1. chalcopyrite ZnGeSb2, H in an interstitial position (H_i): the study of a defect (r2SCAN, against HSE06's band edges) defect formation energy for a midgap Fermi level, minimized over the allowed atomic chemical potentials 1.83 eV
2. Nb3AsSe3 (space group P63/m, hexagonal): r2SCAN meta-GGA computed band-gap energy 0.00 eV